{"formula": "FeTe", "sg": "Cmme", "case": "Ga substituting for Fe, under -2.4% of biaxial strain in the (001) plane, 1 in 16", "xc": "rev-vdW-DF2", "substitution energy [eV]": 0.4}